Computed values

LAK on r2SCAN geometries run on amorphous InGaZnO4 (a-InGaZnO4), O atom (bonded to 2 In and 1 Zn; 3.81 Å from the defect) at interstitial H (charge +1; as a hydroxyl; nearest metals Ga at 2.4 Å, In at 2.5 Å, In at 2.7 Å, In at 2.9 Å and In at 3.0 Å) (remark: such values missed their lab check; a learned potential made the glass) finished: quadrupole coupling C_Q of ¹⁷O = 4.57 MHz